sinoite (Si2N2O) by DFT-r2SCAN => lowest zone-center optical phonon frequency (negative if imaginary) 184.9 cm^-1, average κL at 300 K 92.29 W/(m·K), directionally averaged lattice thermal conductivity at 300 K without isotope scattering 93.88 W/(m·K)
Zn4MgSeTe4 (space group R3m) by DFT-HSE06 => mean atomic volume 28.7 Å^3/atom
Mo2S3Se (space group Pm) by r2SCAN+rVV10 => mean distance d_avg of the 6 nearest atoms from the Mo site 2.468 Å
LuOF (space group P2_1/c) by DFT-HSE06 => theoretical bandgap 6.38 eV
Zn2CdSSe2 (space group Imm2), in the unit cell of MgZn2SSe2 by PBE0 => theoretical bandgap 2.90 eV
NiRu5 (space group P-6m2) by DFT-HSE06 => elastic stiffness constant C33 634.5 GPa, elastic stiffness constant C44 154.1 GPa, Poisson's ratio νH in the Hill approximation 0.266, longitudinal sound speed in the polycrystalline material 6.865 km/s, polycrystalline transverse sound velocity 3.877 km/s, Debye temperature from elastic constants 548.2 K
YRhAuCu (space group Pmmm) by DFT-r2SCAN => bulk resistivity at room temperature 7.6 μΩ-cm
InSc2N3 (space group C2/c) by TASK => theoretical bandgap 2.21 eV
GaZr2N (space group P6_3/mmc) by DFT-PBEsol => mean atomic volume 15.7 Å^3/atom
AgNa3Te (space group P6_3/m) by optB88-vdW (remark: doubtful: it includes the strain energy of another functional's geometry) => enthalpy of formation -0.51 eV atom⁻¹
Cd4ZnS4Te (space group Imm2) by DFT-r2SCAN => mean atomic volume 25.8 Å^3/atom
In2GaNAs2 (space group P3m1) by r2SCAN+SOC => mean atomic volume 21.9 Å^3/atom